Computed values

Crystal  Symmetry  Method  Minimum pair distance r_min around V sites [angstrom]
monoclinic SrTiV2O8  C2/m, No. 12  HSE06  1.635